Compound  Symmetry  System  Functional  Remark  Result
CO2/Ir(211) adsorption system  -  -  rev-vdW-DF2  this method missed its lab check on binding energies  G_ads (harmonic), 10 Pa, 200 °C 0.48 eV; G_ads (harmonic), 10 Pa, 300 °C 0.71 eV; G_ads (harmonic), 10 Pa, 400 °C 0.93 eV
C11b WSi2(110) / about 10 Å of melt-quenched TaN / C11b WSi2(110) junction  -  minimum-energy sample out of 3 small ones, bottom layer first, close-packed directions ∥  r2SCAN + Landauer transport  this method missed its lab check on sharp joins of pure metals; a learned potential made the glass; sensitive to the cell, as the crystal has few channels  resistance-area product 18.3 fΩ m²; R̄ 70.7 %; Landauer conductance per unit cross-sectional area 0.03865 ×10¹⁵ S/m²
the reaction Cu(hfac)(vtms)* → Cu(CF3C(O)CC(CF3)O)(vtms)* + H* on Al-terminated θ-CuAl2(001)  -  hfac: hexafluoroacetylacetonate, vtms: vinyltrimethylsilane, SiC5H12  rev-vdW-DF2  it probably has a faster way to split  dTS(C-H), breaking bond 1.68 Å; imaginary frequency of the transition state (magnitude, rigid slab) 672 1/cm; ΔZPE‡ (forward) -0.23 eV
gas-phase dissociative electron attachment e⁻ + InMe(AsH3) → In(AsH3)⁻ + CH3  -  -  CCSD(T)//ωB97X-D3(BJ)  not checked against measurements  thermodynamic threshold energy at 0 K 1.88 eV
cleavage of the Ga–O bond by aqueous HF2⁻ in the GaF2(H2O)-OGa(OH)2(H2O) cluster model of Ga2O3  -  3 extra explicit H2O, [etchant] = 1 M, incoming ligand coordinates to the metal first  PBE0-D3(BJ)/SMD//B3LYP-D4  this method missed its lab check; includes the metal's uptake of water; the metal may hold too few waters; forms with a further bridge, which can be much lower, were left out  Gibbs free energy of the reactant complex relative to the separated reactants at 25 °C -12.3 kJ mol⁻¹; Gibbs energy of activation for TS1 measured from the separated reactants (Ga-F formation and H transfer, 25 °C) 0.1 kJ mol⁻¹; ΔG(INT1) at 25 °C relative to separated reactants (scissile bond intact, incoming non-water ligand coordinated to the metal) -20.3 kJ mol⁻¹; ΔG(separated reactants → transition state 2) for forming the Ga–F bond at 25 °C -3.4 kJ mol⁻¹; ΔG of the second intermediate vs. separated reactants (bond intact, new ligand other than H2O on the metal, 25 °C) -34.1 kJ mol⁻¹; free energy at 25 °C of the third activated complex (cleavage of the Ga-O bond) with the separated reactants taken as zero -14.2 kJ mol⁻¹
N-terminated rock-salt TaN(111) / Al-terminated θ-CuAl2(110) junction  -  written bottom/top, 7:3 surface unit cells matched, mismatch strain up to 1.6%, each crystal twisted by 17° from the previous one (close-packed rows)  PBEsol + Landauer transport  the same calculation in r2SCAN missed its lab check on sharp joins of pure metals; an idealized interface; may not be converged  resistance-area product 4.82 fΩ m²; mean probability of reflection for electrons arriving from the underlying TaN 89.4 %; mean backscattering probability for electrons from the upper CuAl2 80.6 %; Landauer conductance per unit cross-sectional area 0.1763 ×10¹⁵ S/m²
reaction of the F⁻ anion with AlF2(H2O)–OAl(OH)2(H2O) (model compound for Al2O3) that cleaves the Al–O linkage in water  -  3 extra explicit H2O, [etchant] = 1 M, incoming ligand coordinates to the metal first  ωB97M-V/C-PCM//B3LYP-D4  this method missed its lab check; includes the metal's uptake of water; the metal may hold too few waters; forms with a further bridge, which can be much lower, were left out  Gibbs free energy of the reactant complex relative to the separated reactants at 25 °C -36.5 kJ mol⁻¹; Gibbs energy of activation for TS1 measured from the separated reactants (Al-F formation and H transfer, 25 °C) -5.0 kJ mol⁻¹; G(intermediate) − G(separated reactants) at 25 °C (bond intact, new non-aqua ligand on the metal) -77.8 kJ mol⁻¹; ΔG_TS2 relative to the free reactants (Al-O breaking, T = 25 °C) -39.2 kJ mol⁻¹; G(product complex) − G(separated reactants) at 25 °C -51.9 kJ mol⁻¹
CH2CHCH2-covered Ni-terminated δ-Ni2Si(100), indexed with b < a < c  -  surface cell area 1.05 nm²  r2SCAN+rVV10//rev-vdW-DF2  not checked against measurements; the surface itself rearranges; a forced packing, past saturation  E_f per adsorbate at 8.6 nm⁻² (average, referenced to CH4(g) and H2(g)) 3.98 eV
(21-31) twin boundary of hexagonal close-packed Re  -  -  RPBE  not checked against measurements  work of separation of the interface 4.68 J/m^2
an α-In2Se3-type monolayer of In2Se3  -  in a form with sixfold metals and the middle anion moved towards a lower metal, on its own relaxed lattice  r2SCAN+rVV10  not checked against measurements  energy difference ΔE with respect to the polar phase -10.18 meV per 5-atom cell
the aqueous oxidation of the Si-Si bond of Si(SiH3)F2-SiH3 (a cluster model of silicon) by HO2⁻  -  3 further explicit waters, etchant at 1 mol/L, multistep oxidation  PBE0-D3(BJ)/SMD//B3LYP-D4  this method missed its lab check; no saddle was found, so a constrained structure stands in for it  Gibbs energy of activation Δ‡G for TS1 measured from the isolated reactants (formation of the Si-O bond, 25 °C) 24.4 kJ mol⁻¹
alpha-GeTe  R3m  Br on Te's site  DD-RSH-CAM + a hydrogenic model with r2SCAN's band mass  spin-orbit coupling matters here, and is left out; this method missed its lab check  E(+/0) - E_VBM 0.55 eV; E_CBM - E(+/0) 0.00 eV
the reaction SiH4* + Cl* → SiH3* + HCl* on Si-terminated tetragonal MoSi2(112)  -  -  harmonic transition-state theory on RPBE//rev-vdW-DF2  -  log10 k_fwd (s⁻¹ per site, unit coverages) at 200 °C -5.3; log10 k_fwd (s⁻¹ per site, unit coverages) at 300 °C -2.4; log10 k_fwd (s⁻¹ per site, unit coverages) at 400 °C -0.3; log10(k_rev/s⁻¹) at 300 °C, per site at unit coverages 3.3
the gas-phase reaction Al(OAc)3 → Al(OAc)2 + OAc  -  -  a collision-limit estimate on ωB97M-V//PBE0-D3(BJ)  not checked against measurements  upper bound on log10(k∞/s⁻¹) at 200 °C -46.1; upper bound on log10(k∞/s⁻¹) at 300 °C -34.5; upper bound on log10(k∞/s⁻¹) at 400 °C -26.4
a-InGaZnO4 at a low density of 4.75 g/cm³  -  O atom (bonded to 2 In and 1 Ga; 3.66 Å from the defect) at an O vacancy (charge 0; the missing O was bonded to 3 In; nearest metals In at 1.7 Å, In at 1.9 Å, In at 2.0 Å, Zn at 3.1 Å and Zn at 3.4 Å)  r²SCAN  not checked against measurements; a learned potential made the glass; with the core hole its sign may differ  O 1s BE shift (initial state only) vs. mean O BE of the defect-free film -0.40 eV; O 1s BE shift (initial state only, same atom, defective minus pristine) 0.05 eV
clean ruthenium (0001) surface  -  reaction HfCl4 → HfCl3* + Cl* at a full inhibitor layer of benzaldehyde (bound by benzaldehyde → C7H5O* + ½ H2; 2.5 per nm²), A = 1.57 nm², P = 10 Pa  transition-state theory on optB88-vdW//r2SCAN+rVV10  not checked against measurements; the inhibitors move aside, over an unknown barrier; the product can fall back, so it assumes a further step that takes 1 s; with estimated vibrations  base-10 logarithm of the per-site net rate in s⁻¹ at 150 °C, assuming no competing reactions -4.7; base-10 logarithm of the per-site net rate in s⁻¹ at 250 °C, assuming no competing reactions -5.9; base-10 logarithm of the per-site net rate in s⁻¹ at 350 °C, assuming no competing reactions -7.0